Calculated properties

crystal, symmetry, case, theory, remark, result
Ti2MoN3, Immm, -, DFT-PBE, -, average DOS within approximately ±0.2 eV of the Fermi level 0.474 states/eV per atom
CuPt, P-6m2, -, WC, -, calculated band gap Eg 0.0 eV
ordered HgS0.5Se0.5, P-4m2, "+1% uniaxial strain along [001], other dimensions held", Stillinger-Weber (force field), -, E(ε) − E(0) 0.660 meV atom⁻¹; uniaxial normal stress (compression negative) 0.792 GPa
LaLuO3, P3m1, +1% uniaxial strain along [0001], DFT (r2SCAN), -, atomic volume 15 A^3/atom
Hf4Ru2BN, P-3m1, on the lattice of Hf4Mo2BN, DFT (r2SCAN), -, calculated band gap Eg 0.0 eV
GeSi11, Pmm2, +2% uniaxial strain along [010], DFT-PBEsol, without LO-TO splitting, highest optical phonon frequency at Γ 502 1/cm
TiPt3Si4, Pm, at 1.5 GPa, DFT-PBE, -, distance from Pt to its farthest first-shell neighbor 3.062 Å; ΔV/V0 -0.959 %
GeBi3SbS7, P3m1, -, rVV10, -, unit-cell edge length a 4.032 Å; lattice constant c 21.74 Å; density 5.675 g/cm^3; average nearest-neighbour interatomic distance 2.780 Å
CrFePtPd, Pmm2, on the lattice of CrFePtNi, DFT-PBEsol, -, net spin moment 0.0 μ_B/atom
ordered Sn0.25Si0.75O2, C2, -, DFT (LDA), -, enthalpy of formation -2.6 eV/atom
calcite-type VBO3, R-3c, spins ferromagnetic, WC, -, average DOS within approximately ±0.2 eV of the Fermi level 0.425 states/eV per atom; spin polarization ratio near the Fermi energy 100 %; largest local spin magnetic moment μ_spin 1.755 Bohr magnetons
VW2NbS8, P3m1, -, PBE+D3(BJ), -, enthalpy of formation -1.0 eV/atom